In-Zn-O in the amorphous phase (In:Zn at. ratio 1:3), H on metal at an O vacancy holding two H (charge 0) by r²SCAN (remark: such values missed their lab check, which had only other elements; a learned potential made the glass; some sites include a lasting rearrangement of the glass) → mean abs(C_Q) for ²H over 8 sites 0.065 MHz, ²H quadrupole coupling e²qQ/h (C_Q), smallest magnitude among 8 sites 0.050 MHz, unsigned quadrupolar coupling C_Q of the ²H nucleus, greatest value among 8 sites 0.076 MHz, standard deviation (1σ) of the magnitude of the ²H quadrupolar coupling constant C_Q over 8 sites 0.011 MHz, size of the quadrupole coupling C_Q of ²H (mean over the 3 sites where it's bonded to 1 In and 1 Zn) 0.069 MHz, size of the quadrupole coupling C_Q of ²H (mean over the 3 sites where it's bonded to 2 Zn) 0.067 MHz
C dangling bond (backed by three C, a C on a Si site of the top layer) with added F near the interface of SiO2 on the polar faces of 4H-SiC (model 4), 4H-SiC(0001) Si-face/SiO2, interface no. 1, 1.1 Å on the semiconductor side by r²SCAN (remark: one site in one model; the site was built around H, so may be tight; a lower structure may be missing; not checked against measurements) → binding energy (positive if bound) relative to interstitial F 7.2 Å into the 4H-SiC (Fermi level at the VBM of 4H-SiC) 3.54 eV, binding energy (positive if bound) relative to interstitial F 7.2 Å into the 4H-SiC (Fermi level at mid-gap of 4H-SiC) 4.55 eV, binding energy (positive if bound) relative to interstitial F 7.2 Å into the 4H-SiC (Fermi level at the CBM of 4H-SiC) 3.25 eV
gas-phase reaction SiH2(NMe2)2 + H2O → SiH(NMe2)2(OH) + H2 by transition-state theory on ωB97M-V//PBE0-D3(BJ) (remark: not checked against measurements; the barrier from the reactants' complex may be much higher) → base-10 logarithm of the per-molecule reaction rate in s⁻¹ at 200 °C and p(co-reactant) = 100 Pa -11.4, base-10 logarithm of the per-molecule reaction rate in s⁻¹ at 300 °C and p(co-reactant) = 100 Pa -9.1, base-10 logarithm of the per-molecule reaction rate in s⁻¹ at 400 °C and p(co-reactant) = 100 Pa -7.4
NiCl2(10-14) facet, reaction Ni* + dmpe(g) → Ni(dmpe)* (dmpe = 1,2-bis(dimethylphosphino)ethane) at a top Ni atom (originally bonded to 5 Cl), 1.44 nm^2 surface supercell by r2SCAN+rVV10 (remark: not checked against measurements) → ΔE_rxn for the ligand-uptake step -2.76 eV
a-InGaZnO (In:Ga:Zn = 4:1:1), O atom (bonded to 3 In and 1 Zn; 3.85 Å from the defect) at interstitial H (charge +1; as a hydroxyl; nearest metals Ga at 2.4 Å, In at 2.6 Å, In at 2.6 Å, In at 2.9 Å and Ga at 3.2 Å) by HSE06 on r2SCAN geometries (remark: such values missed their lab check; a learned potential made the glass) → C_Q(¹⁷O) -4.69 MHz
InGaZnO4 (P2/m), complex formed by Si at the Ga position and N at the O position, Ga/Zn row ordering, q = +2, O site with Ga–O = 1.90 Å (×2) and Zn–O = 1.99–2.34 Å (×2) by r²SCAN (remark: such values missed their lab check, which had only other elements) → initial-state Ga 2p core-level shift ΔEB with respect to the perfect crystal for the atom at 2.6 Å from the defect centre 0.59 eV, initial-state Zn 2p core-level shift ΔEB with respect to the perfect crystal for the atom at 2.7 Å from the defect centre 0.70 eV, initial-state Zn 2p core-level shift ΔEB with respect to the perfect crystal for the atom at 2.8 Å from the defect centre 1.10 eV, initial-state Ga 2p core-level shift ΔEB with respect to the perfect crystal for the atom at 3.5 Å from the defect centre 0.98 eV, initial-state In 3d core-level shift ΔEB with respect to the perfect crystal for the atom at 3.5 Å from the defect centre 0.56 eV, initial-state Zn 2p core-level shift ΔEB with respect to the perfect crystal for the atom at 3.5 Å from the defect centre 0.96 eV
a-SiO2 (4.1 OH/nm²), reaction [C2F3O2]* + Mo(CO)6 → [C2F3O2]Mo(CO)5* + CO at a full inhibitor layer of CF3COOH (bound by CF3COOH + OH* → C2O2F3* + H2O; 3.4 per nm²), less one molecule per cell,, simulation cell cross-section 1.45 nm² by ωB97M-V//r2SCAN+rVV10 (remark: not checked against measurements; an unconfirmed saddle; one patch of a glass that a learned potential made; the slab has a lower form) → apparent activation energy relative to the separated reactants 0.79 eV, activation barrier relative to the adsorbed state 1.48 eV
Si(100)-(2×1):OH,H (one pair per dimer, OH confined to one side of the dimer row), reaction O-H* + SiMe3(NMe2) → O-SiMe3* + HNMe2 (SiMe3(NMe2) = (dimethylamino)trimethylsilane), 1.18 nm² supercell, gas pressure 10 Pa by transition-state theory on ωB97M-V//r2SCAN+rVV10 (remark: r2SCAN+rVV10 missed its lab check on sticking probabilities) → Arrhenius activation energy referenced to the adsorbed state at 250 °C 0.57 eV, log10 of the forward rate constant from the adsorbed state (s⁻¹) at 250 °C 5.9, lg(k_rev/s⁻¹), T = 250 °C -0.7, base-10 logarithm of the reactive sticking coefficient, 250 °C -5.3
hydroxylated m-ZrO2(-111) with 4.5 bridging OH/nm², MoO2Cl2 adsorbed on a full inhibitor layer of trimethoxy(propyl)silane (bound by Si(nPr)(OMe)3 + H* → SiC5H13O2* + CH4O; 2.3 per nm²), simulation cell cross-section 1.33 nm² by ωB97M-V//r2SCAN+rVV10 (remark: not checked against measurements; includes a rearrangement of the surface) → adsorption energy for molecular (undissociated) adsorption, negative if favourable -0.42 eV
monoclinic HfO2 (P21/c), interstitial N, net spin 0 μB at charge +1 and 1 μB at charge 0, in a metastable form at charge +1 by DD-r2SCAN (remark: a lower electronic state was found; one vibration describes it poorly; from an extrapolated curve; such barriers missed their lab check, and real ones can be far lower) → classical electron trapping barrier from configuration-coordinate potential energy curves, defect charge +1 before capture 0.14 eV
the Σ33 (118)[1-10] symmetric tilt grain boundary in fcc Cu by LAK + Landauer transport (remark: the same calculation in r2SCAN missed its lab check; may include another fault beside the boundary; a lower structure may exist; may depend on the cell's size) → area-specific resistance 0.112 fΩ m², R̄ 11.1 %, Landauer–Büttiker conductance per unit area 0.9942 ×10¹⁵ S/m²
elementary step TaI3* → TaI2* + I* on the N-terminated (10-11) surface of ε-phase TaN by rev-vdW-DF2 (remark: this method missed its lab check) → barrier height from the adsorbed reactant to the transition state 0.03 eV
NiAl (Pm-3m), bound Br–vacancy pair, with the vacancy on the Al site,, 8 Ni and 6 Al around the Br atom, energy to form the vacancy counted, Br2 gas as the Br source, removed Al placed in a pure Al reservoir by PBEsol on rescaled r2SCAN geometries (remark: not checked against measurements) → energy of solution ΔE_sol (ZPE not included) 3.76 eV, solution energy including r2SCAN zero-point energy 3.77 eV
TiSi2 (Strukturbericht C54), (011) twin boundary, Mn on Ti site, 1 solute atom per 1.13 nm², axes chosen with a < b < c by r²SCAN (remark: not checked against measurements) → change in ideal work of separation per segregant atom, Rice-Wang thermodynamic model, segregant at its most favourable site on either fracture surface (negative if embrittling) -0.89 eV, areal change in separation energy caused by the solute, for the most favorable site on either fracture surface -0.13 J m-2, FS segregation energy of the solute from a substitutional site in bulk TiSi2, minimum-energy site on either fracture surface (negative = bound) -0.85 eV
gas-phase reaction Al(CH3)Br2 → AlBr + CH3Br by r2SCAN+rVV10//PBE0-D3(BJ) (remark: not checked against measurements) → reaction enthalpy ΔrH at T = 298 K 302.8 kJ mol⁻¹
gaseous ZnEt(NMe2)⁻, doublet, anion of: (dimethylamido)(ethyl)zinc by ωB97X-D3(BJ) (remark: the ion is at best metastable) → zero-point energy correction 3.907 eV
a-InGaZnO (In:Ga:Zn = 2:1:1), Ga atom (bonded to 6 O; 3.99 Å from the defect) at an O vacancy holding one H (charge -1; as H on metal; the missing O was bonded to 3 In and 1 Zn; nearest metals Zn at 1.9 Å, In at 2.2 Å, In at 2.2 Å, In at 2.8 Å and Zn at 3.5 Å) by r²SCAN (remark: not checked against measurements; a learned potential made the glass; it may ionize in a larger cell; metals trap two of the electrons, and in HSE06 such forms are almost never as stable as charge +1; without the cell's charged background, about 0.2 eV higher per unit of positive charge; with the core hole its sign may differ) → Ga 1s XPS binding energy shift (initial-state approximation) referenced to the mean of all Ga sites in the defect-free film 0.02 eV, Ga 1s binding energy shift in the initial-state approximation, relative to the same atom without the defect 0.14 eV
the Σ5 (001) twist grain boundary in rock-salt TaC by GGA-PBEsol (remark: not checked against measurements) → work of separation, W_sep 1.11 J m-2
bare NiSi(010), in the setting Pnma, whose b is the shortest axis, surface Si atom (bonded to 4 Ni and Si, and to S of the adsorbate; level with the adsorbate-free surface's top heavy atom) beside reacted MeSH (split into CH3S (on Si) and H (on Si)), coverage 0.89 per nm² by r2SCAN ΔSCF on r2SCAN+rVV10 geometries (remark: its lab check passed, but had no case like this; the thin slab distorts; the surface is metastable, as it has a lower form; other products may be lower) → binding energy Eb of the silicon 2p3/2 level with respect to the Fermi energy after calibration to one experimental line 99.56 eV, XPS chemical shift of Si 2p3/2 from the substrate component -0.01 eV, Si 2p3/2 BE shift from the substrate line (initial-state part only) -0.04 eV, core-hole screening contribution to the Si 2p3/2 BE shift relative to the substrate signal 0.03 eV
electron-impact cracking of SO2Br gas to SOBr⁺ + O + 2e⁻ by CCSD(T)//ωB97X-D3(BJ) (remark: not checked against measurements) → thermodynamic threshold (T = 0 K) 13.00 eV
a-InGaZnO (In:Ga:Zn = 1:2:1), In atom (neighbours O at 2.10, 2.10, 2.10, 2.13 and 2.22 Å; nearest metal Ga at 2.99 Å), quenched, defect-free, sample ID 2 by LAK ΔSCF on r2SCAN geometries (remark: not checked against measurements; a learned potential made the glass) → ΔBE(In 3d) relative to the In mean in the defect-free film 0.14 eV
BaSi (Cmcm), unit cell chosen so that c < a < b by PBEsol + Boltzmann transport with electron-phonon scattering (remark: the same calculation in r2SCAN missed its lab check) → a-axis phonon-limited resistivity at 295 K 114 uOhm cm, b-axis phonon-limited resistivity at 295 K 168 uOhm cm, ρc(295 K), phonon-limited 28.8 uOhm cm, 295 K lattice-scattering resistivity ρph (harmonic mean over the three principal axes) 60.8 uOhm cm, EMFP at 295 K (ρλ product / phonon-limited resistivity) 7.35 nm
gaseous ZrCl(NH2)3, name: triamidochlorozirconium by PBE0-D3(BJ)//ωB97X-D3(BJ) (remark: not checked against measurements; the ion is at best metastable; a dipole-bound anion wouldn't show in this basis) → adiabatic EA -0.16 eV
the gas-phase dissociative electron attachment e⁻ + SnClBr2 → SnBr2⁻ + Cl by ωB97M-V//ωB97X-D3(BJ) (remark: not checked against measurements) → thermodynamic threshold (T = 0 K) 0.22 eV
coherent, periodic (001) multilayer of perovskite-phase SrTiO3 and BaZrO3, 3 and 1 cation planes in turn, stress-free, space group Pc, pseudocubic axes a ≤ b by PBEsol on r2SCAN+rVV10 geometries (remark: this method missed its lab check) → electronic dielectric constant along a 5.48, bb component of the electronic dielectric tensor 5.48, clamped-ion dielectric constant in the c direction 5.74
MoOCl4_ads + H_ads → MoOCl3_ads + HCl_ads on Mo2N(001) (β phase, Mo/N-terminated) by rev-vdW-DF2 (remark: this method missed its lab check; probably too high; only an estimate, as no saddle converged) → E_act vs. separately adsorbed reactants 1.21 eV
Al(CH3CH(CH2)CH3)3 → Al(CH3CH(CH2)CH3)2 + CH3CH(CH2)CH3 (all species adsorbed, Al3Sc(111), Al/Sc termination) by harmonic transition-state theory on rev-vdW-DF2 (remark: this method missed its lab check on barriers) → log10 of the forward rate coefficient in s⁻¹ at 200 °C 8.9, log10 of the forward rate coefficient in s⁻¹ at 300 °C 9.4, log10 of the forward rate coefficient in s⁻¹ at 400 °C 9.7, log10(k_rev/s⁻¹) at 300 °C, per site at unit coverages 5.4, log10 of the fraction of gas-phase collisions with the surface that lead to reaction at 300 °C 0.0
MoSi2 (I4/mmm), C11b structure by r²SCAN → Bader charge of Mo (on the site beside 10 Si) 0.11 e, Bader charge of Si (on the site beside 5 Si and 5 Mo) -0.06 e
W2C (P-31m), Ag on W's site by optB86b-vdW on r2SCAN geometries (remark: not checked against measurements) → dissolution energy of Ag with elemental bulk Ag and W as reference states 2.46 eV
bare Mo(110), tetrakis(dimethylamido)hafnium adsorbed on a full inhibitor layer of (dimethylamino)trimethylsilane (bound by SiMe3(NMe2) → SiC5H14N* + ½ H2; 2.0 per nm²), less one molecule per cell,, 1.54 nm² cell by transition-state theory on rev-vdW-DF2//r2SCAN+rVV10 (remark: not checked against measurements; with estimated vibrations) → Ea(molecular desorption, 250 °C) in the Arrhenius rate law 2.12 eV, log10 of the first-order rate constant for molecular desorption in s⁻¹ at 150 °C -2.2, log10 of the first-order rate constant for molecular desorption in s⁻¹ at 250 °C 2.6, log10 of the first-order rate constant for molecular desorption in s⁻¹ at 350 °C 5.9
[Al(CH3O3S)(H2O)5]²⁺ dissolved in water, octahedral, singlet, ligand bound by 1 sulfuryl O; ligand, in any protonation state: methanesulfonate by ωB97M-V/SMD//B3LYP-D4 with no outer waters → Wiberg bond order from Al to the ligand's sulfuryl O 0.45, smallest Wiberg bond order among the Al–OH2 bonds 0.36, largest Al–water Wiberg bond order 0.38
Hf6NiSb2 (P-62m), relaxed using the r2SCAN functional by r²SCAN → ρλ along the a axis at constant λ 92.4 ×10⁻¹⁶ Ω m², ρ₀λ product along c (constant mean free path approximation) 6.96 ×10⁻¹⁶ Ω m², ratio λ/⟨σ⟩ of mean free path to direction-averaged conductivity (constant λ) 18.1 ×10⁻¹⁶ Ω m²